First-principles data

compound & system & method & remark & decadic logarithm of the reactive sticking coefficient at 300 °C in the absence of blocking by the layer \\
\hline
reaction CH$_{3}$OH* → CH$_{2}$OH* + H* on Mo(110) with 1.1 toluene per nm² preadsorbed & slab cell with a surface area of 1.75 nm² & harmonic transition-state theory on optB88-vdW//rev-vdW-DF2 & the same calculation in rev-vdW-DF2 missed its lab check on clean surfaces' barriers; any barrier to entering the layer is left out & -3.1 \\
elementary step Ir(acac)3* → Ir(CH$_{3}$C(O)CC(CH$_{3}$)O)(acac)2* + H* on Ir(111) with 3.1 C$_{2}$H$_{5}$ nm⁻² preadsorbed & 1.61 nm² cell, acac: acetylacetonate & harmonic transition-state theory on optB88-vdW//rev-vdW-DF2 & the same calculation in rev-vdW-DF2 missed its lab check on clean surfaces' barriers; the barrier may be too high, as the path starts above the reactants' lowest state; any barrier to entering the layer is left out; may be too fast, as any rise to the separated fragments isn't counted & -3.5 \\
dissociation of adsorbed NH$_{3}$ into adsorbed NH$_{2}$ and H on Rh(211) with 1.7 preadsorbed Cp ligands per nm² & slab cell with a surface area of 1.78 nm² & harmonic transition-state theory on RPBE//rev-vdW-DF2 & the search may have missed a lower arrangement of the layer; any barrier to entering the layer is left out & -6.1 \\
reaction CH$_{3}$CH$_{2}$I* → CH$_{2}$CH$_{2}$I* + H* on Ru(0001) precovered with 0.6 p-cymene per nm² & 1.59 nm² cell, cymene: p-cymene & harmonic transition-state theory on optB88-vdW//rev-vdW-DF2 & the same calculation in rev-vdW-DF2 missed its lab check on clean surfaces' barriers; any barrier to entering the layer is left out; the saddle is mainly another motion than the bond's breaking; may be too fast, as any rise to the separated fragments isn't counted; a reactant or product has no intact minimum; further bonds break past the saddle & 0.0 \\